Al0.67Sc0.33N (wurtzite), La content 8.33% of cation sites, (0001) film at +1% biaxial strain, one quasi-random Al28Sc16La4N48 cell, uniform polarization reversal through the layered hexagonal structure by r2SCAN+rVV10 (remark: not checked against measurements) -> energy barrier to polarisation reversal, ΔEb 247.4 meV per formula unit, energy difference between the reversed and initial states at fixed dopant positions 11.1 meV per formula unit, spontaneous polarisation along c, taken as half the switched charge 98.2 μC/cm2
Y,Mo-codoped polar orthorhombic ZrO2 (Pca2₁) with 12.5% Y and 6.25% Mo on the cation sites, stress-free, one quasi-random Zr26Y4Mo2O64 cell, lowest unconstrained path found for polarization reversal in 32 formula units by r²SCAN (remark: not checked against measurements; the path passes a structure below both polar states; its saddle is one of uniform reversal) -> energy barrier to polarisation reversal, ΔEb 8.2 meV per formula unit
polar orthorhombic HfO2 whose cation sites are 6.25% Al and 6.25% Sc, with 3.12% of the O sites vacant to compensate, stress-free, one quasi-random Hf28Al2Sc2O62 cell, lowest unconstrained path found for polarization reversal in 32 formula units by r²SCAN (remark: not checked against measurements) -> energy barrier to polarisation reversal, ΔEb 16.1 meV per formula unit
cation–anion codoped Pca2₁ HfO2 (Ta on 3.12% of cation sites, N on 1.56% of anion sites), stress-free, one quasi-random Hf31TaO63N cell, lowest unconstrained path found for polarization reversal in 32 formula units by HSE06 on r2SCAN+rVV10 geometries (remark: not checked against measurements) -> energy barrier to polarisation reversal, ΔEb 69.8 meV per formula unit